{"formula": "GaCuBa", "sg": "P2₁3", "xc": "r2SCAN meta-GGA", "K0 [GPa]": 46}
{"formula": "1T-PtSe₂", "sg": "P3̄m1", "xc": "r2SCAN+rVV10", "K0 [GPa]": 45}
{"formula": "SnRh₂", "sg": "Pnma", "xc": "DFT (PBEsol)", "K0 [GPa]": 207}
{"formula": "SnZr₃", "sg": "I4̄", "xc": "r2SCAN meta-GGA", "K0 [GPa]": 98}
{"formula": "CuPtNa", "sg": "P4/nmm", "xc": "r2SCAN+rVV10", "K0 [GPa]": 49}
{"formula": "CsGaSe3", "sg": "P21/c", "xc": "r2SCAN+rVV10", "K0 [GPa]": 15}
{"formula": "AlB2-type ZrB2", "sg": "P6/mmm", "xc": "DFT (PBEsol)", "K0 [GPa]": 251, "experimental value": "bulk modulus 218 GPa"}
{"formula": "Li₂TeO₄", "sg": "P4₁22", "xc": "r2SCAN meta-GGA", "K0 [GPa]": 75}
{"formula": "RuCu₃O₆", "sg": "R3̄", "xc": "r2SCAN meta-GGA", "K0 [GPa]": 172}
{"formula": "Cu2MgSiSe4", "sg": "I-42m", "xc": "r2SCAN+rVV10", "K0 [GPa]": 69}
{"formula": "PtNi₃Ce₄", "sg": "Pmm2", "xc": "r2SCAN meta-GGA", "K0 [GPa]": 59}
{"formula": "HfIrGa", "sg": "P-62m", "xc": "r2SCAN meta-GGA", "K0 [GPa]": 188}
{"formula": "Sn3WO6", "sg": "C2/c", "xc": "r2SCAN+U", "K0 [GPa]": 29}
{"formula": "KMgAsO4", "sg": "R-3", "xc": "r2SCAN meta-GGA", "K0 [GPa]": 65}
{"formula": "CuCaAs₂", "sg": "Pnma", "xc": "r2SCAN meta-GGA", "K0 [GPa]": 62}
{"formula": "TaNb2Te6", "sg": "C2/m", "xc": "r2SCAN+D4", "K0 [GPa]": 38}